| compound | case | functional | remark | result |
|---|---|---|---|---|
| a regular As-As bond near the interface of Al2O3 on As-terminated In0.5Ga0.5As(001) | 1.2 Å into the In0.5Ga0.5As from interface 1, the upper As-terminated (001) face of In0.5Ga0.5As against Al2O3, total charge 0, reaction: among the atoms of As-As + H2, a step that breaks As-As and H-H and forms As-H and As-H | r²SCAN | one path at one site in one model; a more direct path may be much lower; only H's modes are counted, with one too many at the saddle; not checked against measurements | ΔZPE of the forward barrier for H -0.023 eV; ΔE_ZPE‡ (forward, D) -0.016 eV; change in reverse barrier height due to zero-point energy, H case -0.073 eV; ZPE correction to the reverse activation energy (D) -0.052 eV; zero-point energy of the products minus that of the reactants, with hydrogen 0.050 eV; ΔZPE of reaction for D 0.035 eV |
| isolated slab with 5 metal-atom layers built from bulk ferroelectric Pca21 Hf0.5Zr0.5O2 in the (011) orientation | bare faces, alternately stacked Hf and Zr planes, polar direction parallel to c | HSE06 on r²SCAN+rVV10 geometries | this method missed its lab check; it may have no barrier to the lower form; only metastable; the k-mesh can miss a band edge | bulk-referenced ionization potential of the positively polarized surface 6.25 eV; bulk-based ionization potential (IP) of the negative polar face 7.79 eV |
| hydroxylated monoclinic ZrO2(-111) surface with a bridging OH density of 4.5 nm⁻² | reaction O-Hf(C5H5)(NMe2)2* + H2O → O-Hf(C5H5)(NMe2)(OH)* + HNMe2 (co-reactant's ligand exchange; following O-H* + HfCp(NMe2)3 → O-Hf(C5H5)(NMe2)2* + HNMe2; the grafted Hf is bonded to two O of the surface), slab model with a 1.33 nm² lateral cell | r²SCAN+rVV10 | not checked against measurements | adsorption energy before reaction, E(adsorbed) − E(separated) -1.23 eV; E_rxn (separated products vs. separated reactants) -0.53 eV; reaction energy at the most stable site found, from separated reactants to separated products -1.62 eV; ΔE_rxn from the separated reactants to the adsorbed products, prior to desorption -1.54 eV; desorption energy of the volatile product 1.01 eV |
| individual ruthenium adatom on a two-monolayer pseudomorphic copper film on Ir(111) | - | transition-state theory on RPBE with r²SCAN+rVV10's prefactor | not checked against measurements; the adatom is metastable, as it's lower once it enters or rearranges the surface; it's partly embedded in the top layer; the added element's arrangement is assumed; only a scale, as the barrier is under 3 kT | surface-diffusion hop rate per path, lowest-barrier direction, 100 °C 3.6e+11 s⁻¹; surface-diffusion hop rate per path, lowest-barrier direction, 250 °C 7.6e+11 s⁻¹; surface-diffusion hop rate per path, lowest-barrier direction, 400 °C 1.1e+12 s⁻¹ |
| Cu80C20 in amorphous form | structure obtained by quenching the liquid | GGA-PBEsol | some light atoms bonded to each other; not fully relaxed; a learned potential made the glass | DOS at the Fermi level 0.27 states/(eV atom) |
| Si self-diffusion along the Σ9 (221)[1-10] symmetric tilt grain boundary in diamond-cubic Si | charge 0 | DD-PBE0 | not checked against measurements; not relaxed in its magnetic state | energy required to form a Si vacancy 3.40 eV |
| an isolated pair of neutral Be and Pd atoms | lowest electronic state found, relative to the separate atoms | scalar-relativistic LDA | not checked against measurements | energy relative to the separated atoms at R = 0.125 Å 8468.8 eV; energy relative to the separated atoms at R = 0.15 Å 6135.7 eV; energy relative to the separated atoms at R = 0.2 Å 3617.7 eV; energy relative to the separated atoms at R = 0.25 Å 2331.9 eV; energy relative to the separated atoms at R = 0.3 Å 1549.9 eV; energy relative to the separated atoms at R = 0.35 Å 1055.4 eV |
| OH-terminated α-quartz SiO2(0001) (9.7 geminal silanols/nm²) | etch step (*O)Si(OH)3 + HCOOH(g) → *OH + Si(OCHO)(OH)3(g) (HCOOH breaking the last Si-O back bond; once the site has reacted with 1 H2O), periodic surface cell, 1.44 nm² in area | HSE06-D3(BJ)//r²SCAN+rVV10 | not checked against measurements | E_ads of the reactant prior to reaction (more negative = stronger binding) -0.77 eV; reaction energy at infinite separation of both reactants and products 0.95 eV; ΔE_rxn (separated reactants → adsorbed products, before desorption) -0.22 eV; energy to desorb the gaseous product 1.17 eV |
| hafnon (hafnium orthosilicate) | vacancy–hydrogen defect pair (V_O–H_i), lowest formation energy configuration for each q | DD-r²SCAN | a doubtful electronic state; not checked against measurements | relaxation volume for q = -2, E_F at the VBM 2.0 Å3; ΔV_rel (q = -2, E_F = E_C) -5.8 Å3 |
| loss of a C atom from CCCC* to the Co/Si-terminated CoSi(100) surface, leaving CCC* + C* | - | rev-vdW-DF2 | the surface itself rearranges | breaking C–C bond length in the transition state 2.05 Å; modulus of the imaginary harmonic frequency of the transition structure on a rigid slab 111 cm^-1; Bader charge on the adsorbate in the transition state (net) -3.50 e; E_ZPE(TS) − E_ZPE(IS) -0.05 eV |
| gaseous Hf(OMe)3(SMe)⁻ | doublet, anion of: (methanethiolato)trimethoxohafnium | ωB97X-D3(BJ) | the ion is at best metastable | maximum O-Hf-S angle 136 deg |
| Si(001)-(2×1), otherwise clean, 1 subsurface Sb atom under the site | reaction Cl* + H* → HCl(g) (recombinative desorption) at the two atoms of one dimer (Si-Cl and Si-H), slab model with a 2.36 nm² lateral cell | r²SCAN+rVV10 | - | zero-point energy correction to the reaction energy to the separated products -0.09 eV |